Simulation summary

According to PBEsol, PbAu4Ca5 [P4/mmm] has a mean atomic volume of 24.0 Å3/atom.